When the Au_i defect in cubic aluminum phosphide is calculated with r²SCAN, the gold Bader net charge at a total defect charge of +1 is -0.73 e.